Compound & Space group & Method & Volume [A^3/atom] \\
\hline
TiHf3N & Pm-3m, #221 & r²SCAN+D3(BJ) & 17 \\